Simulation summary

compound & space group & method & result \\
\hline
orthorhombic yttrium zinc silicide (Y$_{3}$Zn$_{2}$Si$_{3}$) & Cmcm, No. 63 & DFT (r2SCAN) & reflectivity for light of wavelength 450 nm 46 %; reflectivity for light of wavelength 550 nm 48 %; reflectivity for light of wavelength 633 nm 43 %; reflectivity for light of wavelength 650 nm 44 % \\
monoclinic cesium strontium tin selenide (Cs$_{2}$SrSn$_{2}$Se$_{4}$) & C2/m, No. 12 & hybrid DFT (HSE06) & calculated E$_{g}$^dir 1.32 eV; calculated E$_{g}$^SOC 1.20 eV; calculated min. direct gap (incl. SOC) 1.29 eV \\
Pd8In2Bi & C2/m & DFT (r2SCAN) & volume per atom 17 Å3/atom \\
Sr2AmSbO6 & P21/c & hybrid DFT (HSE06) & calculated E$_{g}$^dir 3.07 eV \\
monoclinic AuLa$_{4}$SeS$_{2}$ & P2/m, No. 10 & r2SCAN+rVV10 & ε$_{2}$^inter(3 eV) 3.6; ε$_{2}$^inter(5 eV) 6.1 \\
AuAlS2 & P2/c & r2SCAN with spin–orbit coupling & band gap E$_{g}$ including spin-orbit coupling (r2SCAN) 0.80 eV \\
monoclinic Eu$_{5}$SiO$_{4}$Cl$_{6}$ & C2/c, No. 15 & DFT (r2SCAN) & spontaneous magnetization 1.22 T \\
trigonal cadmium antimonide (CdSb$_{2}$) & P-3m1, No. 164 & r2SCAN+rVV10 & ΔE$_{f}$ 0.1 eV atom⁻¹ \\
orthorhombic Ti-V-Fe compound TiV$_{5}$Fe$_{6}$ & Cmmm, No. 65 & DFT (r2SCAN) & average net Bader charge per Ti atom 1.23 e; average net Bader charge per V atom 0.79 e; average net Bader charge per Fe atom -0.86 e \\
cubic bismuth palladium oxide (Bi$_{2}$Pd$_{2}$O$_{7}$) & Fd-3m, No. 227 & DFT (r2SCAN) & average net Bader charge per Bi atom 2.00 e; average net Bader charge per Pd atom 1.52 e; average net Bader charge per O atom -1.01 e \\
trigonal cesium thallium lead bromide (CsTlPbBr$_{6}$) & P312, No. 149 & r2SCAN+rVV10 & minimum Tl–Br interatomic distance 2.77 Å; minimum Pb–Br interatomic distance 3.02 Å; minimum Cs–Br interatomic distance 3.55 Å \\
tetragonal Sr-Hg-Tl compound Sr$_{4}$HgTl$_{3}$ & I4/mmm, No. 139 & DFT (r2SCAN) & unscreened Drude plasma frequency ħω_p 4.54 eV; lowest of the three principal unscreened plasma energies 4.34 eV; lowest plasmon energy ħω_pl 6.91 eV; plasmonic quality factor −ε$_{1}$/ε$_{2}$ at 633 nm 1.4; solar energy absorption of an opaque layer 30 %; daylight transmission at 10 nm thickness 46 % \\